First-principles data

- WMo2C3 [P-6m2]: DFT-PBEsol formation enthalpy -0.2 eV atom⁻¹